Calculated properties

β-trisilicon tetranitride, nearest-neighbor Mg(Si)–Si(N) pair, on the N site with 3 Si neighbours at a mean 1.74 Å, net spin 1 μB at charge +2 and 0 μB at charge +1, in a metastable form at charge +1; r2SCAN meta-GGA (remark: it has rearranged away from the named sites; a lower electronic state was found; such values missed their lab check); relaxation energy (charge +2, from the geometry of charge +1) 0.91 eV; Huang Rhys factor (charge +2, from the geometry of charge +1) 29; effective phonon energy (charge +2, along the +2/+1 configuration coordinate) 26 meV; relaxation energy (charge +1, from the geometry of charge +2) 0.91 eV; Huang Rhys factor (charge +1, from the geometry of charge +2) 21; effective phonon energy (charge +1, along the +2/+1 configuration coordinate) 35 meV
Ga2O3 (amorphous), O atom (bonded to 3 Ga; 2.76 Å from the defect) at an O vacancy (charge +2; the missing O was bonded to 3 Ga; nearest metals Ga at 2.2 Å, Ga at 2.5 Å, Ga at 2.5 Å, Ga at 3.0 Å and Ga at 3.6 Å); HSE06 on r2SCAN geometries (remark: such values missed their lab check; a learned potential made the glass; the sign means little, as η is near 1); quadrupole coupling C_Q of ¹⁷O -5.81 MHz
first transition state in the aqueous cleavage of the Si-O bond of Si(CH3)2(OH)-OH (a cluster model of a low-k organosilicate) by water, 3 further explicit waters, in pure water, associative path; at this point: Si-O forms and 3 H transfers; ωB97M-V/SMD//B3LYP-D4; Si-O Wiberg bond order (bond to the leaving group) 0.62; intrinsic atomic orbital charge on the central Si 1.67 e; intrinsic atomic orbital charge on the leaving O -0.84 e; Si-O Wiberg bond order (forming bond) 0.48
AlN(10-10), with one OH on each top Al and one H on each top N, reaction O-H* + Si2Cl6 → O-Si(SiCl3)Cl2* + HCl (first ligand exchange; SiCl3 = trichlorosilyl), 0.93 nm² cell; r2SCAN+rVV10; zero-point correction to the activation barrier (from the adsorbed state) 0.01 eV; zero-point correction to the transition-state energy (relative to the separated reactants) 0.03 eV; zero-point correction to the adsorption energy before reaction 0.02 eV; zero-point correction to the reaction energy (from the separated reactants to the separated products) -0.10 eV
a 4-atom Pd cluster on Si(111), with one CH3 on each top Si atom, unreacted with the surface; r2SCAN+rVV10 (remark: this method missed its lab check; an atom lies within the surface; the lowest form lies wholly beneath the top layer; the two forms lie at unlike depths, so it's no preference of shape; the flat form isn't level); energy of the heaped or upright form less the flat-lying form 6.64 eV
ordered Hf0.5Zr0.5O2 [Pc], nearest-neighbor Mg(Hf)–Vac(O) pair, on the O site with 2 Hf + 1 Zr neighbours at a mean 2.11 Å, net spin 1 μB at charge -1 and 0 μB at charge -2, in a metastable form at charge -2; r2SCAN + one-dimensional multiphonon theory with HSE06 coupling (remark: such values missed their lab check badly, and real capture can be far faster); direct multiphonon capture cross-section at 300 K (electron capture at charge -1) 9.6e-17 cm²
anatase titanium(IV) oxide, Bi(Ti), charge -1, atom: Ti with 6 O at 1.91 to 2.01 Å, 3.2 Å from the defect; r2SCAN meta-GGA; Bader charge of Ti (ground state) 2.31 e; change in the Bader charge of Ti (from the perfect crystal) -0.02 e
an adatom of Sb on free-standing monolayer GaSe; HSE06 hybrid DFT (remark: such sites, shapes and spins missed their lab check); net spin moment (charge +2) 1 μB; distance from the Sb atom to its nearest neighbour, Se (charge +2) 2.63 Å; height of the Sb atom above the sheet's outer atomic plane (charge +2) 1.80 Å; Bader charge of the Sb atom (charge +2) 0.86 e; net spin moment (charge +1) 2 μB; distance from the Sb atom to its nearest neighbour, Se (charge +1) 2.60 Å
Cu(P(CH3)3)Cp adsorbed on Al/Cu-terminated η2-CuAl(001) (axes b < c < a); rev-vdW-DF2; shortest bond from adsorbate Cu to surface Al 2.46 Å; shortest bond from adsorbate Cu to surface Cu 2.61 Å; shortest bond from adsorbate C to surface Al 2.21 Å; Cu-P bond length within the adsorbate 2.32 Å; longest C-P bond length within the adsorbate 1.84 Å; longest C-C bond length within the adsorbate 1.46 Å
Ge(111) with a single hydrogen atom chemisorbed on each first-layer germanium atom, etch step (*Ge)2Ge(OH)2 + H2O(g) + NH3(g) → (*Ge)Ge(OH)3 + *GeH + NH3(g) (H2O breaking the Ge-Ge back bond, with NH3 as the proton's relay; once the site has reacted with 1 H2O), 1.25 nm² cell; RPBE//r2SCAN+rVV10 (remark: r2SCAN+rVV10 missed its lab check on barriers; a higher saddle may lie on the way; the saddle covers only a later part of the step); activation barrier (from the adsorbed state) 2.15 eV; transition-state energy (relative to the separated reactants) 1.79 eV
first intermediate in the aqueous cleavage of the Si-O bond of Si(OH)3-OPO(OH)2 (a cluster model of phosphosilicate glass) by H2F3⁻, 3 further explicit waters, etchant at 1 mol/L, associative path; at this point: adduct; B3LYP-D4/C-PCM; Si-O distance (bond to the leaving group) 1.679 Å; Si-F distance (new bond) 1.712 Å; angle between the new bond and the bond to the leaving group 92 degrees
polar orthorhombic ZrO2 (space group Pca2₁), (101) film at +2% biaxial strain, uniform polarization reversal with the polar and spacer layers swapping roles; r2SCAN+rVV10 (remark: not checked against measurements); switching barrier 26.4 meV per formula unit; spontaneous polarization (half the charge switched along c) 47.4 μC/cm²; spontaneous polarization (normal to the film) 33.5 μC/cm²
hexagonal gallium mononitride, nearest-neighbor Be(Ga)–F(i) pair, charge -1, spin 1/2, about Cs symmetry, nucleus: Ga with 4 N at 1.87 to 1.96 Å, 1.87 Å from the atom with the most spin; PBEsol on HSE06 geometries (remark: the isotropic part lacks core polarization); isotropic ⁶⁹Ga hyperfine coupling a -85.8 MHz; axial ⁶⁹Ga hyperfine coupling b (A∥ = a + 2b) 1.66 MHz
gaseous Ti(OMe)4, name: tetramethoxotitanium; CCSD(T)//ωB97X-D3(BJ) (remark: not checked against measurements; a large triples correction); anion vertical detachment energy 1.07 eV
Ga-Zn-O in the amorphous phase (Ga:Zn at. ratio 1:5), O atom (bonded to 4 Zn at 1.88 to 2.08 Å) (the lower in coupling of 2 such), defect-free, quenched sample 4; r2SCAN with semicore states (remark: such values missed their lab check; a learned potential made the glass); quadrupole coupling C_Q of ¹⁷O 2.72 MHz
Si/Ti-terminated Ti5Si3(0001) with adsorbed cyclo-CH(SiI3)CHCHCHCH; detailed balance with unit sticking on optB88-vdW//rev-vdW-DF2 (remark: the same calculation in rev-vdW-DF2 missed its lab check on binding energies; the program warned about an electronic state; some starts fell apart, so it may be short-lived); log10 of the desorption rate constant in s⁻¹ (200 °C) -6.0; log10 of the desorption rate constant in s⁻¹ (300 °C) -1.6; log10 of the desorption rate constant in s⁻¹ (400 °C) 1.5